RPBE//r²SCAN+rVV10 gives the etch step *RuOCl + *Cl → RuOCl2(g) (the Ru is an adatom, and takes Cl from the terrace) on Ru(0001) with a terrace Cl coverage of 1.0 nm⁻² (1.01 nm² supercell) (remark: not checked against measurements; its electronic state is in doubt) a reaction energy excluding product desorption of 0.69 eV.
r²SCAN+rVV10 predicts that the reaction [C5H15N2Si]* + Ru(tmm)(CO)3 → [C5H15N2Si]Ru(tmm)(CO)2* + CO (Ru(tmm)(CO)3 = tricarbonyl(trimethylenemethane)ruthenium) at a full inhibitor layer of tris(dimethylamino)(methyl)silane (bound by SiMe(NMe2)3 + H* → SiC5H15N2* + C2H7N; 1.4 per nm²), less one molecule per cell, on amorphous SiO2 with 4.1 OH per nm² (1.45 nm² cell) (remark: not checked against measurements; one patch of a glass that a learned potential made; the slab has a lower form) has a ΔEr for forming the adsorbed products from the non-interacting reactants of 0.76 eV and an energy of the separated products relative to the separated reactants of 1.01 eV.
rev-vdW-DF2 gives SiFI3(ads) → SiFI2(ads) + I(ads) on Si-terminated TaSi2(10-12) (remark: not checked against measurements; the surface itself rearranges) a reaction energy for separately adsorbed reactants and products of -1.66 eV.
r²SCAN+rVV10 predicts that the reaction SiH2(NEt2)2 → C8H21N2Si* + H* (by C-H scission; SiH2(NEt2)2 = bis(diethylamino)silane) on bare Mo(110) (1.12 nm² cell) (remark: not checked against measurements) has a ΔEr for forming the adsorbed products from the non-interacting reactants of -4.19 eV.
r²SCAN+rVV10//rev-vdW-DF2 gives the dissociation of adsorbed CH3CH2CH2 into adsorbed CH3CH2CH and H on Rh(211) (remark: not checked against measurements; the slab's lower magnetic state isn't used) a reaction energy for separately adsorbed reactants and products of -0.22 eV.
RPBE//rev-vdW-DF2 gives the dissociation of adsorbed H2O into adsorbed OH and H on the Al/Sc-terminated Al3Sc(111) surface (remark: not checked against measurements) a reaction energy for separately adsorbed reactants and products of -0.90 eV.
rev-vdW-DF2 on r²SCAN+rVV10 geometries predicts that the reaction Si-C + HF → Si-F + H-C of one molecule with one Si-C bond in amorphous SiBCN with 8% H (modelled as Si28B24N54C8H10) (at one 1.9 Å bond picked as typical, with the attacked Si bonded to 3 N and 1 C, and the leaving C to 2 B and 2 Si at angles of 99°, 107° and 119° to the bond) (remark: the same calculation in r2SCAN+rVV10 missed its lab check on reaction energies; the glass is a bond-switching model; other bonds change too; this glass's gap and easiest reactions may be those of defects; the molecule splits at another bond first) has an E(product) − E(empty glass) − E(free molecule) of -0.19 eV.
RPBE//r²SCAN+rVV10 predicts that the etch step (*N)3Si(NH2) + HF(g) + HF(g) → (*N)2SiF(NH2) + *NH + HF(g) (HF breaking the Si-N back bond, with a second HF as the proton's relay) on β-Si3N4(10-10) with 4.5 NH2 and 4.5 NH per nm² (1.32 nm² cell) (remark: not checked against measurements) has an energy of the separated products relative to the separated reactants of -0.10 eV, a net energy change from separated reactants to separated products at the best site located of -0.45 eV and an energy of reaction from infinitely separated reactants to surface-bound products prior to desorption of -0.68 eV.
r²SCAN+rVV10//rev-vdW-DF2 gives the conversion of MoOCl4* and H* to MoOCl3* and HCl* on the mixed Mo–N termination of β-Mo2N(001) (remark: this method puts whole depositions too far uphill) a reaction energy for separately adsorbed reactants and products of 1.09 eV.
optB88-vdW//rev-vdW-DF2 gives AlH2(CH3O)(ads) → AlH(CH3O)(ads) + H(ads) on Al-terminated Al3Ta(110) (remark: this method puts whole depositions too far uphill) a reaction energy for separately adsorbed reactants and products of 0.68 eV.
rev-vdW-DF2 predicts that the reaction SiH2Br* → SiHBr* + H* on Si-terminated C54-TiSi2(111) (remark: not checked against measurements) has a reaction energy for separately adsorbed reactants and products of -0.21 eV.
r²SCAN+rVV10//rev-vdW-DF2 predicts that the dissociation of adsorbed AlH(CH3)2F into adsorbed Al(CH3)2F and H on the Al/Ir-terminated IrAl(110) surface (remark: this method puts whole depositions too far uphill; a bond is so stretched that an adsorbate may be little more than its pieces) has a reaction energy for separately adsorbed reactants and products of -0.02 eV.